{"compound": "Ge(100)-(2×1), with one OH and one H on each dimer, and every OH on the same side of the row", "system": "C atom (in C2H6Al; bonded to 3 H and Al; one of 2 alike) of the adsorbed product of the step O-H* + AlMe3 → O-AlMe2* + CH4, coverage 0.78 per nm²", "method": "r2SCAN ΔSCF on r2SCAN+rVV10 geometries", "remark": "its lab check passed, but had no case like this; the product may have lower forms", "EB(C 1s) (adsorbate-free surface E_vac = 0, calibrated to one experimental line) [eV]": 287.73}
{"compound": "SiH3Cl(ads) → SiH2Cl(ads) + H(ads) on Si-terminated tetragonal MoSi2(112), (CH3)3CN-precovered at 2.4 nm⁻²", "system": "1.65 nm² surface supercell", "method": "optB88-vdW//rev-vdW-DF2", "remark": "not checked against measurements", "ΔE of reaction with adsorbates at infinite separation [eV]": -0.81}
{"compound": "fluorinated (-111)-oriented surface of monoclinic-phase HfO2 with fluorine at 18.3 atoms per square nanometre", "system": "one impact of a neutral 50 eV Xe atom, at normal incidence onto a 0 K slab, aimed 0.1 Å from the highest Hf, flight line 0.54 Å from F (height 1.8 Å above the top) and 0.10 Å from Hf (at the top)", "method": "RPBE on r2SCAN geometries", "remark": "not checked against measurements; a longer run might end differently; one trajectory, not a mean; too near zero to tell its sign", "E(relaxed slab) + E(departed species at rest) − E(initial slab) − E(free projectile) [eV]": 0.11}
{"compound": "ordered Hf0.5Zr0.5O2", "space_group": "P-1, no. 2", "system": "substitutional palladium on the zirconium site, chemically ordered alloy, growth conditions giving the lowest formation energy, Δμ(Pd) = -0.08 eV, Δμ(Zr) = -9.04 eV with respect to elemental Pd and Zr", "method": "r2SCAN with HSE06 band edges", "remark": "an unsure finite-size correction; not checked against measurements", "ΔEf(q = -4) with the Fermi energy at the VBM [eV]": 16.10}
{"compound": "alpha-aluminum oxide", "space_group": "R-3c, no. 167", "system": "substitutional lanthanum on the aluminum site adjacent to hydrogen at an interstitial site, charge 0, spin 1/2, about C1 symmetry, nucleus: O with 4 Al at 1.88 to 2.02 Å and 1 H at 2.00 Å, 2.0 Å from the atom with the most spin", "method": "HSE06", "remark": "this charge is never the stable one", "p contribution to the site's PAW-sphere spin magnetisation [electrons]": 0.046}
{"compound": "reaction Ti(CH3NCH2)(N(CH3)2)2(Cp)* → Ti(N(CH3)2)2(Cp)* + CH3NCH2* on Si/Ti-terminated C54-TiSi2(131) (axes a < b < c)", "method": "harmonic transition-state theory on RPBE//rev-vdW-DF2", "remark": "the barrier may be too low, as DFT didn't follow the whole path; an earlier saddle may be higher", "common logarithm of the rate constant of the back reaction in s⁻¹ per site, at 300 °C and unit coverages": -5.8}
{"compound": "N-substituted o-HfO2 (Pca2₁, polar) with N on 3.12% of anion sites and compensating vacancies on 1.56% of O sites", "system": "film normal (111), -2% biaxial strain, Hf32O61N2 supercell, collective polarization reversal by polar-spacer layer role swap", "method": "PBEsol", "remark": "the same calculation in r2SCAN+rVV10 missed its lab check; real films switch at far lower fields", "intrinsic coercive field from the maximum slope of the switching path, forward [MV/cm]": 12.2, "intrinsic switching field from the maximum slope of the energy path, backward [MV/cm]": 9.1}
{"compound": "B interstitial at the coincidence-lattice interface between C54 TiSi2(001) and N-terminated TiN(111)", "system": "solute coverage of one atom per 1.38 nm², surface unit cells matched 7:19, relative rotation 4.2°, -3.1% and -3.6% strain on TiN, a < b < c setting", "method": "r2SCAN", "remark": "this method missed its lab check; an idealized interface, with no sites tried inside the TiN; may depend strongly on the coverage; the host has moments that may be an artifact; the conductor would break within itself first; the fracture surfaces are metastable", "Rice-Wang change in work of separation per solute atom, solute on the TiSi2 fracture surface (negative if embrittling) [eV]": -0.17, "change in work of separation per unit area, solute on the TiSi2 fracture surface [J/m²]": -0.02}